First-principles data

At the PBEsol's harmonic phonons, and in part a learned potential's expansion of a structure that it relaxed and DFT didn't level, cubic BaF2 (Fm-3m) shows a band gap zero-point renormalisation (ZPR) of -671 meV, a zero-point plus thermal correction to the bandgap at T = 300 K of -1072 meV and a dE_g/dT near 300 K of -2.142 meV/K. At the PBEsol's harmonic phonons, and in part a learned potential's expansion of a structure that it relaxed and DFT didn't level, half-Heusler BiLiMg shows a band gap zero-point renormalisation (ZPR) of -69 meV, a zero-point plus thermal correction to the bandgap at T = 300 K of -153 meV and a dE_g/dT near 300 K of -0.402 meV/K. At the PBEsol's harmonic phonons, and in part a learned potential's expansion of a structure that it relaxed and DFT didn't level, beta-trimagnesium diarsenide (P-3m1) shows a band gap zero-point renormalisation (ZPR) of -41 meV, a zero-point plus thermal correction to the bandgap at T = 300 K of -44 meV and a dE_g/dT near 300 K of -0.059 meV/K. At the PBEsol's harmonic phonons, and in part a learned potential's expansion of a structure that it relaxed and DFT didn't level, antifluorite dilithium telluride (Fm-3m) shows a band gap zero-point renormalisation (ZPR) of -112 meV, a zero-point plus thermal correction to the bandgap at T = 300 K of -168 meV and a dE_g/dT near 300 K of -0.339 meV/K.